Calculated properties

gaseous LaF3 | PBE0-D3(BJ) | central-atom-to-ligand La-F distance: 2.101 Å | IAO partial charge of the central La atom: 1.55 e | QTAIM charge on the central La: 2.28 e